Computed values

Crystal	Symmetry	Theory	Result
C<sub>23</sub>H<sub>11</sub>F<sub>5</sub>Te<sub>2</sub>S<sub>2</sub>	#2	DD-r2SCANH	calculated smallest direct gap 2.801 eV
MgBi	#194	DFT-PBEsol	volume 27.5 Å³ per atom
Pb<sub>3</sub>SnZn<sub>2</sub>Te<sub>6</sub>	#156	DFT-HSE06	calculated band gap 0.00 eV
Nb<sub>8</sub>Cu	#139	DFT-r2SCAN	volume 17.4 Å³ per atom